According to r2SCAN meta-GGA, Y3Mg3Pd2Ag (P-62m, No. 189) has a Vzz(Y) of 3.30 ×10²¹ V/m², an EFG asymmetry (Y) of 0.48, a Vzz(Mg) of 0.15 ×10²¹ V/m², an EFG asymmetry (Mg) of 0.92, a magnitude of CQ(Mg) of 0.711 MHz and a highest pure quadrupole resonance frequency of magnesium of 0.190 MHz.